the reaction CCHCHCCHCHC* + O* → CCHCHCCHCC* + OH* on Rh(211) by r²SCAN+rVV10//rev-vdW-DF2 (remark: the same calculation in rev-vdW-DF2 missed its lab check; the slab's lower magnetic state isn't used) -> activation barrier from reactants adsorbed at infinite separation 1.43 eV